Sc-Zn-In compound ScZnIn₂ (#63), (001) face, 7.4 Å film
functional: r²SCAN
E_vac − EF: 3.96 eV

Au2Zn2In (P4/mbm)
functional: HISS+SOC
calculated energy band gap: 0.00 eV

La-Sc-Zn compound LaSc₅Zn₄ (#123), (110) face, 9.4 Å film
functional: r²SCAN
E_vac − EF: 3.58 eV

NaLuRuH6 (F-43m), Hf substituting for Lu, 1 in 4
functional: mBJ
remark: doubtful: the moment doesn't fit the electron count, so bands are partly filled on this k-mesh
cell spin magnetic moment: 0.643 μ_B
largest on-site spin moment: 0.088 μ_B

Ru-Ni-Cu compound RuNi₂Cu₂ (#166), (0001) face, 10.2 Å film
functional: HSE
calculated energy band gap: 0.00 eV

Mn-Co-Pt compound Mn₆Co₅Pt (#71), (001) face, 18.2 Å film
functional: r²SCAN
magnetic moment: 2.30 Bohr magnetons per atom

Ta₂NbWS₈ (tantalum niobium tungsten sulfide) (#25), sulfur-site arsenic (site 4 of 4), 1 in 32
functional: LDA
remark: doubtful: it includes the strain energy of another functional's geometry
energy of substitution: 2.39 eV

silver chromium thiophosphate (AgCrP₂S₆) (#13), nanosheet, 1 layer
functional: r2SCAN+rVV10
remark: not the ground state
electron affinity (EA): 4.84 eV

Ag-Zn-Al compound Ag₃Zn₄Al₄ (#2), (100) face, 9.4 Å film
functional: r²SCAN
density of states within about 0.2 eV of the Fermi energy: 0.318 states/eV per atom

CsScCdCl₆ (cesium scandium cadmium chloride) (#149), (112̄0) face, 10.0 Å film
functional: LDA
IP: 7.39 eV

SrScAgSSe₂ (#63)
functional: r²SCAN
mean atomic volume: 23.1 Å^3/atom

Mo-Pt-Ni compound Mo₆PtNi (#123)
functional: SG4
density of states within about 0.4 eV of the Fermi energy: 0.899 states/eV per atom

Ti-Au-Zn compound Ti₄AuZn (#123), (110) face, 4.2 Å film
functional: HSE
density of states within about 0.2 eV of the Fermi energy: 0.991 states/eV per atom

AgCuGa4 (P4/mmm)
functional: TM
density of states within about 0.4 eV of the Fermi energy: 0.306 states/eV per atom

BaMnWO6 (P312), (11-20) surface, 10.2 Å film
functional: LDA+U
magnetic moment: 0.33 Bohr magnetons per atom

La₃Mo₂WN₆ (lanthanum molybdenum tungsten nitride) (#12)
functional: r²SCAN
incompressibility: 192 GPa

La-Ir-In compound LaIrIn₄ (#51), (001) face, 14.9 Å film
functional: SOGGA
density of states within about 0.2 eV of the Fermi energy: 0.434 states/eV per atom

Ta₃B₂ (tantalum boride) (#127)
functional: HSE12s
calculated energy band gap: 0.00 eV

Ba₂SH₂ (#164)
functional: PBEsol+SOC
calculated max. energy gap near EF: 1.960 eV
calculated ε(lowest unoccupied) − ε(highest occupied): 1.960 eV

Nb-Cu-Al-Ga compound Nb₄Cu₈AlGa₃ (#139)
functional: r²SCAN
mean atomic volume: 13.9 Å^3/atom

Ba-Pd-Ga compound BaPd₃Ga₂ (#191), palladium-site gold, 1 in 18
functional: HSE
density of states within about 0.4 eV of the Fermi energy: 0.288 states/eV per atom

Zr-Pd-Ag compound ZrPdAg (#194)
functional: HSE
density of states within about 0.4 eV of the Fermi energy: 0.587 states/eV per atom

CuGePSe (#160), (112̄0) face, 9.6 Å film
functional: LDA
remark: doubtful: the gap is so narrow that the bands may be crossed or inverted
calculated minimum direct band gap: 0.225 eV

cubic boron arsenide, boron-site iron, 1 in 27
functional: PET-OMat-S (machine-learned potential)
energy of substitution: 2.10 eV